GaAlNAs (space group No. 156), neutral missing gallium atom (VGa) (4-fold site), simulation box of 32 atoms
functional: PBE
near-Fermi-level density of states (DOS, window half-width ≈ 0.4 eV): 0.140 states/eV per atom

TiSnSe4, antimony at the tin position (SbSn) in a sheet, doped with 25% antimony
functional: PBEsol
near-Fermi-level density of states (DOS, window half-width ≈ 0.4 eV): 0.284 states/eV per atom

NbSe2 (space group P63/mmc), neutral H interstitial, 24-atom cell
functional: optB88-vdW
remark: doubtful
near-Fermi-level density of states (DOS, window half-width ≈ 0.4 eV): 0.580 states/eV per atom

Ti2AgCu (space group No. 99), zirconium at the titanium position (ZrTi) (next to 2 Ag, 4 Cu and 8 Ti), sublattice concentration 1/16
functional: PBEsol
near-Fermi-level density of states (DOS, window half-width ≈ 0.4 eV): 0.607 states/eV per atom

Pt2Pd2GeSn (space group No. 47)
functional: PBE+SOC
near-Fermi-level density of states (DOS, window half-width ≈ 0.4 eV): 0.303 states/eV per atom

HfCoNiSi2 (space group C2/m), Ga substituting for Si (next to 3 Co, 1 Ni and 1 Si), 1 in 12
functional: r2SCAN
near-Fermi-level density of states (DOS, window half-width ≈ 0.4 eV): 0.592 states/eV per atom

WIr3O8 (space group No. 65), neutral hydrogen in an interstitial position (H_i), simulation box of 24 atoms
functional: r²SCAN+rVV10
near-Fermi-level density of states (DOS, window half-width ≈ 0.4 eV): 0.377 states/eV per atom

Sr2TiNbO6 (space group No. 87), potassium at the strontium position (KSr), sublattice concentration 1/6
functional: vdW-DF-cx
near-Fermi-level density of states (DOS, window half-width ≈ 0.4 eV): 0.183 states/eV per atom

LaCu2Si2 (space group No. 139)
functional: revPBE+D3(BJ)
near-Fermi-level density of states (DOS, window half-width ≈ 0.4 eV): 0.261 states/eV per atom

PtNi2 (space group No. 164), aluminum at the nickel position (AlNi), doped with 12.5% aluminum
functional: PBEsol
near-Fermi-level density of states (DOS, window half-width ≈ 0.4 eV): 1.201 states/eV per atom
spin polarization near the Fermi level: -46.05 %
total spin magnetic moment of the cell: 4.048 μ_B
maximum local spin moment: 0.634 μ_B

Pb2Ge2S3Te3 (space group Cm)
functional: optB88-vdW
near-Fermi-level density of states (DOS, window half-width ≈ 0.4 eV): 0.436 states/eV per atom

LaScTiBiO6 (space group Pm)
functional: PBEsol
remark: doubtful
near-Fermi-level density of states (DOS, window half-width ≈ 0.4 eV): 0.045 states/eV per atom

ZrV2CN2 (space group No. 156)
functional: PBEsol
near-Fermi-level density of states (DOS, window half-width ≈ 0.4 eV): 0.618 states/eV per atom

W2B (space group No. 140), neutral nitrogen in an interstitial position (N_i), simulation box of 24 atoms
functional: r2SCAN
near-Fermi-level density of states (DOS, window half-width ≈ 0.4 eV): 0.480 states/eV per atom

CoPd2Ni (space group No. 25), iron at the cobalt position (FeCo), doped with 25% iron
functional: PBEsol
near-Fermi-level density of states (DOS, window half-width ≈ 0.4 eV): 1.126 states/eV per atom
spin polarization near the Fermi level: -58.56 %
total spin magnetic moment of the cell: 13.72 μ_B
maximum local spin moment: 2.995 μ_B

Fe2Pt3Co3 (space group No. 115)
functional: PBE
near-Fermi-level density of states (DOS, window half-width ≈ 0.4 eV): 0.932 states/eV per atom
spin polarization near the Fermi level: -47.44 %
maximum local spin moment: 3.000 μ_B